Computed values

Q: What does HISS give for Zr8Ga4BC3 (space group R-3m)?
A: The calculated VBM–CBM gap is 0.00 eV.